{"compound": "AuNi2Zr2", "space_group": "P4/mbm, #127", "method": "PBEsol", "D(E) averaged from about 0.2 eV below to about 0.2 eV above E_F [states/eV per atom]": 0.637, "shear modulus (VRH average) [GPa]": 70.78, "Hill-averaged Young's modulus [GPa]": 186.1, "C11 [GPa]": 265.9, "C12 [GPa]": 114.6, "C13 [GPa]": 128.2}
{"compound": "BaPtAl2", "space_group": "R3m", "system": "neutral Al vacancy (site 2 of 2), 32-atom cell, from the pure elements", "method": "PBEsol", "remark": "doubtful", "defect formation energy [eV]": 1.10}
{"compound": "Pd5Yb", "space_group": "P6/mmm, #191", "method": "SevenNet-0 (machine-learned potential)", "shear modulus (VRH average) [GPa]": 42.08, "Hill-averaged Young's modulus [GPa]": 113.3, "C11 [GPa]": 168.3, "C12 [GPa]": 90.86, "C13 [GPa]": 90.11, "C33 [GPa]": 242.6}
{"compound": "AlMg5Ca6", "space_group": "Immm, #71", "method": "PET-MAD-S 1.6 (machine-learned potential)", "lowest optical-branch frequency at the BZ center (negative for an imaginary mode) [cm⁻¹]": 46.10}
{"compound": "Sc3Zn4Si2", "space_group": "P31m", "system": "Ga substituting for Si, 1 in 6", "method": "r²SCAN", "D(E) averaged from about 0.4 eV below to about 0.4 eV above E_F [states/eV per atom]": 0.303}
{"compound": "TaS5", "space_group": "P21/m, #11", "system": "atomically thin sheet, 2-layer stack", "method": "r²SCAN", "remark": "doubtful", "workfunction [eV]": 4.91}
{"compound": "HNiOCl", "space_group": "R3m, #160", "system": "(010)-oriented surface, film 8.1 angstroms in thickness", "method": "PBEsol", "calculated band gap [eV]": 0.33}
{"compound": "VNbS5", "space_group": "P21/m, #11", "system": "atomically thin sheet, 1L", "method": "LDA", "workfunction [eV]": 4.99}
{"compound": "Zn5MgO6", "space_group": "C2/m, #12", "system": "(100)-oriented surface, film 12.8 angstroms in thickness", "method": "LDA", "E_vac − E_CBM [eV]": 4.47}
{"compound": "PdAu3In2", "space_group": "C2/m", "method": "PBEsol", "remark": "without LO-TO splitting", "ω_max(Γ) [cm⁻¹]": 171}
{"compound": "K5LiSb2", "space_group": "R-3m", "system": "Zn substituting for Li, 1 in 4", "method": "r²SCAN", "cell length a [Å]": 6.012, "length of lattice vector c [Å]": 29.13, "mean dopant-site bond length (CN = 2) [Å]": 2.526, "lattice volume change on a per-atom basis [%]": 0.347}
{"compound": "Mo3Ti2Si3", "space_group": "C2/c, #15", "system": "Hf substituting for Ti, 1 in every 8 substituted", "method": "r²SCAN", "cell length a [Å]": 10.94, "unit-cell edge length b [Å]": 9.699, "length of lattice vector c [Å]": 4.952, "mean dopant-site bond length (CN = 15) [Å]": 2.927, "lattice volume change on a per-atom basis [%]": 1.019}
{"compound": "Hf3Zr4TaN8", "space_group": "R-3m", "system": "Pb substituting for Zr (site 1 of 2), 1 in 8", "method": "PBEsol", "ΔE_sub [eV]": 6.49}
{"compound": "Ba2SiS4", "space_group": "Ama2, #40", "system": "neutral missing Ba atom (11-fold site), relative to the pure elements, supercell of 28 atoms", "method": "HSE06", "defect formation energy [eV]": 7.66}
{"compound": "Zr4CN3", "space_group": "P-1, #2", "method": "BEEF-vdW", "D(E) averaged from about 0.4 eV below to about 0.4 eV above E_F [states/eV per atom]": 0.300}
{"compound": "Bi2La3Te", "space_group": "Immm, #71", "system": "(100)-oriented surface, film 9.2 angstroms in thickness", "method": "r²SCAN", "calculated band gap [eV]": 0.00}